Calculated properties

r2SCAN, from the Fermi surface predicts that orthorhombic TiTaSi (space group Fddd) has a direction-averaged plasma frequency of 3.20 eV.